Calculated properties

## gas-phase ligand exchange Cu(acac)2 + SiH3N(CH3)2 → Cu(N(CH3)2)(acac) + SiH3OC(CH3)(CHC(CH3)(O)), acac: acetylacetonate
ωB97M-V//ωB97X-D3(BJ) results
remark: not checked against measurements; the saddle lies below the separated products
activation enthalpy at 298 K relative to the separated reactants on the doublet surface: 67.3 kJ/mol

## gas-phase abstraction Ir(acac)(CO)2 + CH3 → Ir(CH3C(O)CHC(CH2)O)(CO)2 + CH4, acac: acetylacetonate
r2SCAN-D4//ωB97X-D3(BJ) results
remark: the same calculation in ωB97M-V missed its lab check on activation energies
activation enthalpy at 298 K relative to the separated reactants on the doublet surface: 19.8 kJ/mol

## gas-phase reaction MoOBr3 + H2 → Mo(O)HBr2 + HBr
CCSD(T)//PBE0-D3(BJ) results
remark: not checked against measurements
one-step enthalpic barrier at 298 K, measured from the isolated reactants: 104.0 kJ/mol

## gas-phase reaction Ta(NEtMe)5 + NH3 → Ta(NH2)(NEtMe)4 + HNEtMe
r2SCAN-D4//PBE0-D3(BJ) results
remark: not checked against measurements; the barrier from the reactants' complex may be much higher
one-step enthalpic barrier at 298 K, measured from the isolated reactants: 18.9 kJ/mol

## oxidative addition reaction Co(CO)3 + Si2H6 → Co(SiH3)2(CO)3 in the gas phase
PBE0-D3(BJ)//ωB97X-D3(BJ) results
remark: the same calculation in ωB97M-V missed its lab check on activation energies
activation enthalpy at 298 K relative to the separated reactants on the doublet surface: -28.7 kJ/mol

## gas-phase reaction H2O + cyclo[OSiH2OSiH2] → HOSiH2OSiH2OH, second reactant: a molecular model of a siloxane ring of two Si; surface modeled: silica
r2SCAN-D4//ωB97X-D3(BJ) results
remark: not checked against measurements
298 K activation enthalpy for the singlet channel measured from the separated-reactant asymptote: 32.8 kJ/mol

## gas-phase reaction SiH3N(CH3)2 + N2H4 → SiH3NHNH2 + HN(CH3)2
PBE0-D3(BJ)//ωB97X-D3(BJ) results
remark: the same calculation in ωB97M-V missed its lab check on activation energies
298 K activation enthalpy for the singlet channel measured from the separated-reactant asymptote: 80.5 kJ/mol

## SiHCl3 + Si2H6 → SiH3SiHCl2 + SiH3Cl (silylation, gas phase)
CCSD(T)//ωB97X-D3(BJ) results
remark: not checked against measurements
298 K activation enthalpy for the singlet channel measured from the separated-reactant asymptote: 260.5 kJ/mol

## the gas-phase silylation Al(CH3)2Cl + SiHCl3 → Al(SiCl3)(CH3)Cl + CH4
PBE0-D3(BJ)//ωB97X-D3(BJ) results
remark: not checked against measurements
298 K activation enthalpy for the singlet channel measured from the separated-reactant asymptote: 110.4 kJ/mol

## gas-phase reaction AlH2(OEt) → AlH3 + MeCHO
CCSD(T)//PBE0-D3(BJ) results
remark: not checked against measurements; the saddle lies below the separated products
ΔH‡ (298 K), one step: 155.1 kJ/mol

## gas-phase reaction SiHCl3 + HN(CH3)2 → SiCl3N(CH3)2 + H2
CCSD(T)//ωB97X-D3(BJ) results
remark: the same calculation in ωB97M-V missed its lab check on activation energies
298 K activation enthalpy for the singlet channel measured from the separated-reactant asymptote: 126.9 kJ/mol

## formation of Co(N(CH3)2)(CO)3 and SiH3CH2CHCH2 from Co(CH2CHCH2)(CO)3 and SiH3N(CH3)2 by gas-phase ligand exchange
PW6B95-D3(BJ)//ωB97X-D3(BJ) results
remark: not checked against measurements
enthalpic barrier at 298 K from infinitely separated reactants along the triplet reaction path: 169.1 kJ/mol

## gas-phase reaction Sb(NMe2)3 + HF → SbF(NMe2)2 + HNMe2
PBE0-D3(BJ) results
remark: not checked against measurements; the reactants first form a complex; the barrier from the reactants' complex may be much higher
one-step enthalpic barrier at 298 K, measured from the isolated reactants: -46.4 kJ/mol
activation entropy at 298 K and 1 bar for a single step, relative to separated reactants: -146 J/(mol K)

## gas-phase reaction Ta(NEt2)5 → Ta(NHEt)(NEt2)4 + C2H4
PBE0-D3(BJ) results
remark: not checked against measurements
ΔH‡ (298 K), one step: 281.8 kJ/mol
single-step entropy of the transition state relative to the reactants at 298 K and 1 bar: -7 J/(mol K)

## gas-phase reaction MoOF4 + Si(OOH)(OSiH3)3 → MoO(OOSi(OSiH3)3)F3 + HF, second reactant: a molecular model of a hydroperoxide; surface modeled: silica
ωB97M-V//ωB97X-D3(BJ) results
remark: not checked against measurements; another of the model's groups binds in the highest saddle, which may lie too low
298 K activation enthalpy for the singlet channel measured from the separated-reactant asymptote: 24.2 kJ/mol

## the gas-phase reaction Mo(NEtMe)6 + H2O → Mo(NEtMe)5(OH) + HNEtMe
r2SCAN-D4//PBE0-D3(BJ) results
remark: not checked against measurements; the barrier from the reactants' complex may be much higher
one-step enthalpic barrier at 298 K, measured from the isolated reactants: 170.9 kJ/mol